Ge₂Si₅C [No. 38], neutral Oᵢ center, 32 atoms per supercell
functional: PBEsol
mean density of states in a window of roughly ±0.4 eV centred on EF: 0.103 states/eV per atom

HfZr₂CN₂(1 1 0) surface [No. 139], film thickness 6.9 Å
functional: HSE06
calculated band gap: 0.00 eV

HfFeIrGa(1 1 0) surface [No. 216], film thickness 6.5 Å
functional: HSE06
remark: doubtful: this k-mesh is coarse for a metal
electron work function: 4.45 eV

MoSeTe [No. 186], free-standing 2D crystal, 2-layer
functional: rev-vdW-DF2
remark: doubtful
CBM depth below vacuum: 4.96 eV

InGa₂Al₂P₅ [No. 8]
functional: PBEsol
E_f: -0.43 eV atom⁻¹

Zr4Ti2Ge3 [Amm2]
functional: r2SCAN
average distance from Ti to its 11 nearest neighbors: 3.040 angstrom

Ca₂CdSb₂(0 1 0) surface [No. 36], film thickness 8.6 Å
functional: PBEsol
CBM depth below vacuum: 2.92 eV

HgZnSSe(0 1 0) surface [No. 6], film thickness 10.1 Å
functional: vdW-DF2
remark: doubtful: it includes the strain energy of another functional's geometry
surface energy: 0.23 J/m²

Cs₃NaPb₄ [No. 11], Sn_Pb center (5-fold site), site fraction 1/16
functional: HSE06
calculated widest band gap in the vicinity of the Fermi level: 0.942 eV
calculated occupied-unoccupied gap: 0.942 eV

SnGe7Se3Te5 [Pm], P substituting for Te (site 2 of 5), 1 in 10
functional: HSE06
remark: doubtful: it includes the strain energy of another functional's geometry
substitution energy E_sub: 0.70 eV

LaTaN₂O(1 1 0) surface [No. 26], film thickness 9.9 Å
functional: HSE06
ionization potential (IP): 6.14 eV

Pt₅AlSi [No. 123], Cd_Al center, site fraction 1/4
functional: HSE06
remark: doubtful
substitution energy E_sub: 2.24 eV

Hf₆PtBi [No. 200]
functional: r2SCAN+rVV10
mean density of states in a window of roughly ±0.4 eV centred on EF: 0.769 states/eV per atom

TiV2Se6, sheet
functional: TM
mean density of states in a window of roughly ±0.4 eV centred on EF: 0.445 states/eV per atom
spin polarization near the Fermi level: 18.96 %
largest atomic spin magnetic moment: 0.952 Bohr magnetons

beta-TaNO, Se_Ta center, site fraction 1/8
functional: r2SCAN
total spin magnetic moment of the cell: 1 Bohr magnetons
largest atomic spin magnetic moment: 0.484 Bohr magnetons

CsSc₃Cu₂Te₆ [No. 12], neutral V_Te center (next to 4 Sc), supercell size: 36 atoms, reference: pure elements
functional: SCAN+rVV10
remark: doubtful: it includes the strain energy of another functional's geometry
defect formation energy: 3.61 eV

Hf₂SnSe₆, neutral Hf_Sn center in a sheet, supercell size: 36 atoms, reference: pure elements
functional: PET-OMAD-S+D3(BJ) (machine-learned potential)
defect formation energy: -3.14 eV

Sn2Ge3 [Cm], neutral Ge vacancy (next to 3 Ge and 1 Sn), 30-atom cell, Sn-rich
functional: WC
remark: doubtful: it includes the strain energy of another functional's geometry
defect formation energy: 0.77 eV

MnFeGa(1 1 0) surface [No. 107], film thickness 5.5 Å
functional: r2SCAN
remark: doubtful
surface energy: 1.45 J/m²

Pb₂Sn₂Se₃Te [No. 47], Bi_Sn center, site fraction 1/8
functional: PBEsol
remark: doubtful
substitution energy E_sub: 0.47 eV

Hf₂GaN [No. 166]
functional: PET-MAD-S 1.6 (machine-learned potential)
lowest zone-centre optic mode frequency (negative when imaginary): 106.6 cm⁻¹

DyNiIn₂ [No. 63]
functional: r2SCAN+SOC
mean density of states in a window of roughly ±0.2 eV centred on EF: 0.993 states/eV per atom
largest atomic spin magnetic moment: 4.653 Bohr magnetons
largest orbital moment magnitude on any atom: 0.845 Bohr magnetons

V₁₂Pt₃As [No. 47], neutral v_V center (site 4 of 5), supercell size: 32 atoms, reference: pure elements
functional: PBEsol
defect formation energy: 2.49 eV

MgAc₂O₄ [No. 139], N_O center (next to 2 Mg), site fraction 1/20
functional: r2SCAN+D3(BJ)
total spin magnetic moment of the cell: 1 Bohr magnetons
largest atomic spin magnetic moment: 0.653 Bohr magnetons

RuPtNi2 [P4/mmm], (110) surface, 11.2 Å film
functional: LDA
mean density of states in a window of roughly ±0.2 eV centred on EF: 1.370 states/eV per atom

SrZnIn3 [Fmm2]
functional: HSE06
calculated band gap: 0.00 eV

YSc₂Al₃N₆ [No. 164], Cd_Sc center, site fraction 1/8
functional: revPBE0
calculated widest band gap in the vicinity of the Fermi level: 1.066 eV
calculated occupied-unoccupied gap: 0.000 eV

K₂N₂O₅ [No. 1]
functional: BLYP+D3
calculated widest band gap in the vicinity of the Fermi level: 2.432 eV
calculated occupied-unoccupied gap: 2.432 eV

Y3GeTe2 [C2/m], (010) surface, 12.7 Å film
functional: PBEsol
mean density of states in a window of roughly ±0.2 eV centred on EF: 0.535 states/eV per atom

La3Rh2AgIn3 [P31m]
functional: HSE06
mean density of states in a window of roughly ±0.4 eV centred on EF: 0.542 states/eV per atom

CuGa₅O₈ [No. 216], neutral V_Ga center (6-fold site), 28 atoms per supercell
functional: r2SCAN
average outward movement of the atoms coordinating the defect site: 0.180 angstrom
largest displacement of a host atom: 0.272 angstrom

TaRuNi4 [F-43m], neutral Ru-on-Ta antisite, 24-atom cell, from the pure elements
functional: GAM
remark: doubtful: it includes the strain energy of another functional's geometry
defect formation energy: 1.43 eV